DFT results

H_i in the interfacial region of HfSiO₄ on Si(001), 0.2 Å into the amorphous HfSiO4 from interface 2, the lower (001) face of Si against HfSiO4, bonded to 1 O at charge +1, bonded to 1 Si at charge -1 by r2SCAN (remark: one site in one model; its depth differs with its charge; the same calculation in HSE06 missed its lab check) -> spacing of the (q/q−1) and (q+1/q) charge transition levels, U_eff = ε(q/q−1) − ε(q+1/q), at q = 0 0.24 eV
interstitial O near the interface of amorphous SiO2 on amorphous InGaZnO4 (model 2), 0.4 Å into the amorphous SiO2 from interface 2, bonded to 2 O at charge +2, bonded to 1 Si + 2 Zn at charge -2 by r2SCAN (remark: one site in one model; includes a wider rearrangement of the stack; the same calculation in HSE06 missed its lab check) -> spacing of the (q/q−1) and (q+1/q) charge transition levels, U_eff = ε(q/q−1) − ε(q+1/q), at q = 0 0.03 eV
O interstitial in amorphous InGaZnO₄, at a site where it rests at charge 0 as a peroxide ion, with O bonded to Ga at 1.86 Å, Ga at 2.25 Å, and O bonded to Zn at 1.92 Å by r2SCAN (remark: a learned potential made the glass; not checked against measurements, and a related check on crystals missed; a single hole may be bound too weakly; one site in one model; includes a lasting rearrangement of the glass) -> effective correlation energy U 0.27 eV
nitrogen vacancy (V_N) in the vicinity of the Al₂SiO₅/GaN(0001) interface, 0.8 Å into the GaN from interface 2, the N face, (000-1), of GaN against Al2SiO5, at a site bonded to 3 Ga + 1 Si by r2SCAN (remark: one site in one model; includes a wider rearrangement of the stack; the same calculation in HSE06 missed its lab check) -> spacing of the (q/q−1) and (q+1/q) charge transition levels, U_eff = ε(q/q−1) − ε(q+1/q), at q = +2 -0.02 eV, spacing of the (q/q−1) and (q+1/q) charge transition levels, U_eff = ε(q/q−1) − ε(q+1/q), at q = +1 2.64 eV, spacing of the (q/q−1) and (q+1/q) charge transition levels, U_eff = ε(q/q−1) − ε(q+1/q), at q = 0 -0.07 eV, spacing of the (q/q−1) and (q+1/q) charge transition levels, U_eff = ε(q/q−1) − ε(q+1/q), at q = -1 0.76 eV